Computed values

gaseous VO(NH2)3 (name: triamidooxovanadium) was studied in binary-encounter-Bethe (BEB) theory on G0W0 levels//ωB97X-D3(BJ) (remark: not checked against measurements), where its total electron-impact ionization cross section at 10 eV equals 0.134 Å², its total electron-impact ionization cross section at 12 eV equals 0.739 Å², its total electron-impact ionization cross section at 15 eV equals 2.33 Å², its total electron-impact ionization cross section at 20 eV equals 5.28 Å², its total electron-impact ionization cross section at 30 eV equals 9.42 Å² and its total electron-impact ionization cross section at 50 eV equals 13.1 Å².